Simulation summary

Q: What does r2SCAN+rVV10 give for a wurtzite AlN (11-20) slab model (space group P63mc, 12 cation layers, no substrate) (unpassivated) (remark: this method missed its lab check)?
A: The change from the bulk in the spacing between cation layers 1 and 2 (counted from the surface, mean of both faces) is -15.0 %, the change from the bulk in the spacing between cation layers 2 and 3 (counted from the surface, mean of both faces) is 3.9 %, the change from the bulk in the spacing between cation layers 3 and 4 (counted from the surface, mean of both faces) is -0.9 %, the change from the bulk in the spacing between cation layers 4 and 5 (counted from the surface, mean of both faces) is 0.4 %, the change from the bulk in the spacing between cation layers 5 and 6 (counted from the surface, mean of both faces) is -0.1 % and the change from the bulk in the spacing between cation layers 6 and 7 (counted from the surface, mean of both faces) is 0.1 %.

Task: estimate the r2SCAN+rVV10 result for a freestanding (100)-oriented ZrO2 thin film 6 cation layers thick, cut from the ferroelectric orthorhombic Pca2_1 phase (polar axis along c, 2 NH3 adsorbed on each surface per 26 Å² cell) (remark: not checked against measurements).
Answer: change from the bulk in the spacing between cation layers 1 and 2 (counted from the surface, mean of both faces) 2.8 %, change from the bulk in the spacing between cation layers 2 and 3 (counted from the surface, mean of both faces) 1.0 % and change from the bulk in the spacing between cation layers 3 and 4 (counted from the surface, mean of both faces) 0.6 %